Computed values

RPBE run on tetragonal rutile vanadium dioxide(100) slab, 6.8 Å thick film finished: net moment = 0.33 μB/atom
PBEsol run on Fe4Co(0001) slab (space group R-3m), 12.3 Å thick film finished: net moment = 2.44 μB/atom
PBEsol run on CoPdNi(11-20) slab (space group P3m1), 5.2 Å thick film finished: net moment = 0.98 μB/atom
r2SCAN run on WC-type vanadium monocarbide(11-20) slab, 7.0 Å thick film (remark: doubtful) finished: net moment = 0.00 μB/atom